Within r2SCAN, Ag at the Ir(111)/TiN(111) coincidence interface with Ti-terminated TiN (substituting on the most open Ir site, one solute atom per 1.02 nm², matched at 16:13 surface cells, rotated by 13.9°, TiN strained by 0.8% and 0.8%) (remark: not checked against measurements; an idealized interface, with no sites tried inside the TiN) is found to have an energy change on moving the solute from a substitutional site in bulk Ir to the segregation site of -0.23 eV.
zinc impurity at the CSL Σ3 (111)[1-10] symmetric tilt boundary in face-centred cubic iridium (areal solute density 1/0.77 nm⁻²) was studied in r2SCAN (remark: this method missed its lab check), where its solute segregation energy to the lowest-energy site from a substitutional site in bulk Ir (negative if bound) equals -0.20 eV.
Mo at the coincidence interface of Ir(111) with cubic (3C) SiC(111) terminated by Si (one solute atom per 0.77 nm², with SiC strained 1.9% and 1.9% to fit a 4:3 surface-cell match at 30° rotation) was studied in RPBE (remark: not checked against measurements; an idealized interface, with no sites tried inside the SiC), where its solute segregation energy to the lowest-energy site from a substitutional site in bulk Ir (negative if bound) equals -0.05 eV.
Mo at the Ir(111)/β-Si3N4(0001) coincidence interface (substituting for Ir 3.2 Å from the interface plane, one solute atom per 1.60 nm², matched at 25:3 surface cells, rotated by 30°, Si3N4 strained by 3.2% and 3.2%) was studied in r2SCAN (remark: not checked against measurements; an idealized interface, with no sites tried inside the Si3N4), where its energy change on moving the solute from a substitutional site in bulk Ir to the segregation site equals -0.28 eV.